Task: estimate the AM05 result for a (001)-oriented Al2CuPt surface [No. 4] (14.5 Å thick).
Answer: DOS within ~0.2 eV of EF 0.288 states/eV per atom